DFT results

A full inhibitor layer of ethanethiol (bound by EtSH + OH* → C2H5S* + H2O) on amorphous HfO₂ surface with an OH density of 6.7 nm⁻² (1.19 nm² cell, 3.3 molecules per nm²) was studied in r2SCAN+rVV10 (remark: one patch of a glass that a learned potential made), where its ⟨d(S–Hf)⟩ for bonds to the surface equals 2.65 Å, its average Bader charge on each molecule's largest adsorbed fragment equals -0.59 e and its inhibitor-induced change in the dipole moment of the cell, relative to the uninhibited surface, positive if its positive end points away from the surface equals -0.22 e Å.